Simulation summary

r2SCAN run on Sr3Tm2Ge3O12 garnet finished: density = 6.07 g/cm³, energy above competing phases = -48 meV/atom